Computed values

| formula | symmetry | system | functional | remark | electron affinity χ [eV] | experiment |
|---|---|---|---|---|---|---|
| orthorhombic Mg3SSeTe | No. 44 | (100) slab, 10.7 Å thick | PBEsol | - | 3.46 | - |
| β-Y2Si2O7 | C2/m | (110) surface, 16.1 Å film | HSE03 | - | 1.67 | - |
| CsLiS | P63/mmc | (11-20) surface, 6.4 Å film | r²SCAN | - | 1.42 | - |
| orthorhombic Hg2ZnTe3 | No. 44 | (010) slab, 20.6 Å thick | HSEsol | - | 4.65 | - |
| Cd2AsPO6 | - | sheet | rSCAN | doubtful | 5.92 | - |
| orthorhombic ordered Ta0.5Nb0.5As | No. 44 | (010) slab, 3.4 Å thick | LDA | - | 5.12 | - |
| 3R-MoS2 | - | sheet, 4 layers thick | optB86b-vdW | doubtful | 4.61 | MoS2 (P63/mmc): electron affinity = 4 eV |
| monoclinic ZnSnO3 | No. 12 | (001) slab, 15.1 Å thick | PBE | - | 5.78 | - |
| YScInN3 | - | (010) film, thickness: approx. 7 Å, indexing: ordered cell, substitution: Ga for outermost Y | PBE | - | 4.26 | - |
| GeBi2Te4 | - | sheet, under +1% of biaxial strain in its plane | HSE06 | - | 4.26 | - |
| polar orthorhombic HfO2 | No. 29 | (100) slab, 10.5 Å thick | PW91 | - | 2.91 | HfO2 (phase not stated): electron affinity = 2.7 eV |
| trigonal MgCdZn2S4 | No. 156 | (11-20) slab, 5.9 Å thick | HSE06@PBE | - | 3.24 | - |
| LaCuO2 | - | (11-20) film, thickness of about 8 Å, with substitution of the outermost La by Y | HSEsol | - | 1.83 | - |
| Ga6TeSe5 | - | sheet | PBEsol | doubtful | 3.70 | - |
| alpha-SnS | No. 62 | (010) slab, 4.0 Å thick | HSE06 | - | 3.63 | SnS (Pnma): electron affinity = 3.65 eV (single crystal, 300 K, XPS and IPES) |
| delafossite CuInO2 | - | (11-20) slab, 9.9 Å thick | PBEsol | - | 4.31 | - |
| ScBiSb2Te6 | - | sheet | r²SCAN | doubtful | 4.02 | - |
| rhombohedral ordered Hg0.8Zn0.2Te | No. 160 | (11-20) slab, 9.1 Å thick | HSE06 | - | 4.00 | - |
| orthorhombic ZnSnN2 | No. 29 | (100) slab, 8.9 Å thick | r²SCAN | - | 4.92 | - |
| GaAl2As3 | I-4m2 | (100) surface, 4.0 Å film | PBE+D3(BJ) | - | 3.51 | - |
| h-BN-type MgO | - | (10-10) slab, 12.1 Å thick | PBEsol | - | 2.19 | MgO (Fm-3m): electron affinity = 0.85 eV |
| cubic BaCl2 | Fm-3m | (111) surface, 16.7 Å film | PBEsol | - | 1.67 | - |
| rock salt NaF | - | (001) slab, 6.9 Å thick | SCAN | - | 0.71 | - |
| tetragonal ordered Mg0.5Zn0.5O | No. 141 | (001) slab, 4.3 Å thick | HSE06@PBE | - | 3.17 | - |